Calculated properties

When the Os_{Ir} defect in IrAs3 (space group Im-3) (1 out of 8) is calculated with HSE06 (remark: doubtful: it includes the strain energy of another functional's geometry), the substitution energy E_sub is 1.68 eV.
We ran r2SCAN on the (101) surface of Ca5Mg4Y (space group P4/mmm) (3.8 Å film) and found that its mean nearest-neighbour distance is 3.383 Å, its geometric slab thickness excluding atomic radii is 3.712 Å and its minimum interatomic distance is 3.307 Å.
We ran r2SCAN on HfW2TiO8 (space group Immm) and found that its formation energy from the elements is -2.78 eV per atom.
When MgRuO4 (space group P2/c) is calculated with PBEsol, the mean atomic volume is 10.6 Å3/atom.
When Bi2AsS (space group R-3m) is calculated with PBEsol, the mean atomic volume is 25.4 Å3/atom.
We ran r2SCAN+rVV10 on the Al_{B} defect in Co2B (space group I4/mcm) (1 out of 8) and found that its density of states within about 0.4 eV of the Fermi energy is 0.685 states/eV per atom, its electron spin polarization in an energy window around EF is -63.02 %, its net spin magnetic moment per cell is 21.49 μB and its largest on-site spin moment is 1.508 μB.
When a nanosheet of SnPt3S8 (space group P2/m) (2 layers thick) is calculated with HSE06+D3, the mean nearest-neighbour distance is 2.384 Å, the height difference Δz between the highest and lowest atoms is 8.425 Å and the mean interlayer d-spacing is 5.588 Å.
When a sheet of Ta2CrS6 (space group C2/m) (2 layers) is calculated with r2SCAN+D3(BJ), the cleaving energy is 0.40 J m-2.
We ran PBEsol on the neutral Ge_{Mo} defect (next to 2 V) in VMo5Ge2 (space group P-4m2) (supercell size: 32 atoms) and found that its density of states within about 0.4 eV of the Fermi energy is 0.563 states/eV per atom.
We ran PBEsol on ZrO2 (space group C2/m) and found that its calculated widest band gap in the vicinity of the Fermi level is 4.061 eV and its calculated energy separation between the highest filled and lowest empty states is 4.061 eV. As measured, ZrO2 (phase not stated) has a band gap of 5.8 eV.
When Hf3Nb3CoSb2 (space group P-62m) is calculated with optB88-vdW, the mean atomic volume is 19.5 Å3/atom.
When Pd3In (space group Pm-3m) is calculated with r2SCAN-L, the density of states within about 0.4 eV of the Fermi energy is 0.767 states/eV per atom.
When the (10-10) surface plane of BaIrRh2In4 (space group R-3m) (3.9 Å thick) is calculated with r2SCAN, the mean nearest-neighbour distance is 2.724 Å, the geometric slab thickness excluding atomic radii is 4.266 Å and the minimum interatomic distance is 2.588 Å.
When the neutral Ni_{Pd} defect in HfPdNiAl (space group P-6m2) (32-atom simulation cell, with respect to the elemental phases) is calculated with PBEsol, the E_form is 0.37 eV.
We ran r2SCAN+D3(BJ)+SOC on the (010) surface plane of Sc6IrAg5 (space group Cmmm) (7.1 Å thick) and found that its density of states within about 0.2 eV of the Fermi energy is 0.875 states/eV per atom.
When the Ge_{N} defect (next to 3 Ga and 1 Sc) in ScIn2Ga3N6 (space group P3m1) (1 out of 24) is calculated with EV93, the calculated energy separation between the highest filled and lowest empty states is 0.000 eV.